DFT results

| crystal | symmetry | case | functional | remark | result |
|---|---|---|---|---|---|
| GaP (gallium phosphide) | F-43m, no. 216 | Si_P at the perfect screw dislocation, Burgers vector 1/2⟨110⟩, line along ⟨110⟩, core structure: glide set, reconstructed with a double period, one defect per 15.4 Å of line | r2SCAN | this method missed its lab check in Si | binding energy to the dislocation (positive = attractive) at a Fermi level 0.16 eV above the VBM 1.28 eV; binding energy to the dislocation (positive = attractive) at a Fermi level 1.38 eV above the VBM 0.73 eV |
| GaAs (gallium arsenide) | F-43m, no. 216 | Ni_Ga at the Ga core of the perfect 60° dislocation, Burgers vector 1/2⟨110⟩, line along ⟨110⟩, glide plane (111), core structure: glide set, with a 5/7 ring and a single period, one defect per 16.0 Å of line | r2SCAN | this method missed its lab check in Si; includes the potential of a charged line, which depends on the cell | defect–dislocation binding energy for q = -1, positive for attraction 0.56 eV |
| Au | Fm-3m, no. 225 | substitutional Ru (Au site) at the 1/2⟨110⟩ dislocation of 60° character, Burgers vector b = 1/2⟨110⟩, ξ = ⟨110⟩, glide on (111), linear defect density of 1 per 8.7 Å | PBEsol | the same calculation in r2SCAN missed its lab check in other metals; only the best place tried, as it's hardly bound or is repelled | binding energy to the dislocation (positive = attractive) 0.00 eV |
| InP (indium phosphide) | F-43m, no. 216 | substitutional As on the In site at the P-core 30° Shockley partial, Burgers vector 1/6⟨112⟩, line along ⟨110⟩, glide plane (111), core structure: glide set, with its core atoms paired along the line, one defect per 16.7 Å of line | dielectric-dependent r2SCAN hybrid on r2SCAN geometries | the same calculation in r2SCAN missed its lab check in Si | binding energy to the dislocation (positive = attractive) for a mid-gap Fermi level, charge state 0 at the core and +1 in the bulk 0.75 eV |
| SiC | P6₃mc, no. 186 | interstitial B at the Si core of the vacancy-type Frank partial dislocation, 4H polytype, b = 1/4[0001], u = ⟨11-20⟩, stacking-fault plane (0001), lowest-energy core model found, linear defect density 1 per 12.3 Å | r2SCAN | this method missed its lab check in Si; the clean core has a lower form, which was corrected for | binding energy to the dislocation (positive = attractive) at a Fermi level 0.57 eV above the VBM 3.41 eV; binding energy to the dislocation (positive = attractive) at a Fermi level 1.74 eV above the VBM 4.61 eV |
| GaSb | F-43m | interstitial Be at the Ga core of the 90° Shockley partial, Burgers vector 1/6⟨112⟩, line along ⟨110⟩, glide plane (111), core structure: glide set, with the double-period reconstruction, one defect per 17.3 Å of line | r2SCAN | this method missed its lab check in Si; the core shifts or is rebuilt, so it depends on the defects' spacing | defect–dislocation binding energy for q = 0, positive for attraction 0.61 eV |
| BAs | F-43m, no. 216 | P_B at the B core of the 90° Shockley partial dislocation, Burgers vector 1/6⟨112⟩, line along ⟨110⟩, glide plane (111), core structure: glide set, with the double-period reconstruction, one defect per 13.5 Å of line | r2SCAN | this method missed its lab check in Si; includes the potential of a charged line, which depends on the cell | binding energy to the dislocation (positive = attractive) at a Fermi level 0.11 eV above the VBM 2.39 eV; binding energy to the dislocation (positive = attractive) at a Fermi level 0.54 eV above the VBM 2.39 eV |
| Si | Fd-3m, no. 227 | Ge dopant replacing Si at the Frank partial bounding an intrinsic stacking fault, Burgers vector 1/3⟨111⟩, line along ⟨110⟩, fault plane (111), core structure: 5/7 ring, with every atom fourfold, one defect per 15.4 Å of line | r2SCAN | this method missed its lab check | binding energy to the dislocation (positive = attractive) at a Fermi level 0.15 eV above the VBM 0.13 eV; binding energy to the dislocation (positive = attractive) at a Fermi level 0.54 eV above the VBM 0.13 eV |